DFT results

DD-PBE0 on HSE06 geometries gives Cd incorporated on the Ga sublattice adjacent to Al incorporated on the Ga sublattice (Cd_Ga–Al_Ga) in wurtzite gallium nitride (space group P63mc) (charge 0, spin 1/2, about Cs symmetry, nucleus: Ga with 4 N at 1.92 to 1.96 Å, 5.16 Å from the atom with the most spin, mean of 2 alike) a ⁶⁹Ga quadrupole coupling constant of -6.94 MHz and a net spin within the atom's Voronoi cell of 0.003 electrons. DD-r2SCAN gives a substitutional Pt impurity adjacent to a substitutional Ge impurity (Pt_Si–Ge_Si) in diamond cubic silicon (space group Fd-3m) (net spin 0 μB at charge +2 and 1 μB at charge +1) (remark: the pair isn't bound at some charges; the carrier changes its orbital on the way; from an extrapolated curve; such barriers missed their lab check, and real ones can be far lower) a classical electron trapping barrier from configuration-coordinate potential energy curves, defect charge +2 before capture of 1.81 eV. rev-vdW-DF2 gives the band of the Ru-C stretch of CH bonded to two C and Ru (mixed with the skeletal bend at CH bonded to two C and Ru; the lower in wavenumber of 2 such; 2 modes per cell) at the reacting site after the step RuCp2 → Ru(C5H5)* + C5H5* on clean (0001) surface of ruthenium (1.0 nm² cell) (remark: not checked against measurements; the product may have lower forms) a surface-normal component of the infrared intensity per cell of 0.0 km/mol. r²SCAN predicts that an ordered alloy formed by replacing 1 out of every 16 Ge atoms with Mg in germanium (space group Fd-3m) (neutral Ge15Mg cell of symmetry F-43m, in tension along [111], other stresses relaxed) has a true tensile stress σ at ε = 15% of 11.2 GPa, a true tensile stress σ at ε = 17.5% of 11.6 GPa and a true tensile stress σ at ε = 20% of 11.3 GPa. HSE06 on r2SCAN geometries predicts that an In atom (neighbours O at 2.02, 2.08, 2.20 and 2.24 Å; H at 2.28 Å; nearest metal In at 3.03 Å; 2.13 Å from the defect) at an O vacancy holding one H (charge 0; as H on metal; the missing O was bonded to 3 In and 1 Zn; nearest metals In at 2.0 Å, In at 2.1 Å, In at 2.4 Å, Zn at 2.5 Å and Zn at 3.5 Å) in non-crystalline In–Ga–Zn oxide with [In]:[Ga]:[Zn] = 2:1:1 (remark: not checked against measurements; a learned potential made the glass; it may ionize in a larger cell; this method's Ga and In couplings were 30 to 70% too small in two measured radicals; the isotropic part lacks core polarization; this form is never the stable one in HSE06) has a ¹¹⁵In isotropic hyperfine coupling constant of 1043 MHz, a ¹¹⁵In HFCC (smallest-magnitude principal component) of 1000 MHz, a second-strongest principal hyperfine coupling to the indium-115 nucleus of 1007 MHz and a strongest principal hyperfine coupling to the indium-115 nucleus of 1120 MHz. r2SCAN+rVV10 predicts that a single Co adatom on one layer of pseudomorphic Ru on Ir(111) (remark: this method missed its lab check on metal adatoms; the added element's arrangement is assumed) has an energy of adsorption from the free atom (negative for stable adsorption) of -4.336 eV. r2SCAN+rVV10//rev-vdW-DF2 predicts that the reaction Zr(CH3O)(MeCp)(CH3)* → Zr(CH3O)(MeCp)* + CH3* on Si-terminated ZrSi2(021) (axes c < a < b) (remark: this method puts whole depositions too far uphill) has a ΔE_rxn (species adsorbed separately) of -1.17 eV. LAK on r2SCAN geometries gives an O atom (bonded to 1 In and 2 Ga; 3.67 Å from the defect) at interstitial H (charge -1; as a hydroxyl; nearest metals Ga at 2.3 Å, Ga at 2.7 Å, Ga at 2.7 Å, Ga at 2.7 Å and In at 2.8 Å) in amorphous In-Ga oxide (In:Ga = 1:5) (remark: such values missed their lab check; a learned potential made the glass; metals trap two of the electrons, and in HSE06 such forms are almost never as stable as charge +1; includes a lasting rearrangement of the glass) an oxygen-17 quadrupolar coupling C_Q of 4.06 MHz.